DFT results

[HSE] CaHg3Cd3O6(OH)Cl in Cm: calculated min. direct gap = 1.76 eV
[r²SCAN] ZnSb2O4 in P4_2/mbc: calculated min. direct gap = 3.04 eV